Simulation summary

| Formula | System | Method | Remark | -1/-3 CTL relative to the In0.5Ga0.5As VBM [eV] | -2/-3 CTL relative to the In0.5Ga0.5As VBM [eV] |
|---|---|---|---|---|---|
| missing As atom near the Al2O3/In0.5Ga0.5As(001) interface, As-terminated on the In0.5Ga0.5As side | 9.7 Å into the In0.5Ga0.5As from interface 1, the upper As-terminated (001) face of In0.5Ga0.5As against Al2O3, at a site bonded to 2 Ga + 2 In | HISS | one site in one model; one charge is only metastable; the defect moves or rebonds away from this site; not converged with the cell's size; the same calculation in HSE06 missed its lab check | 1.23 | 1.04 |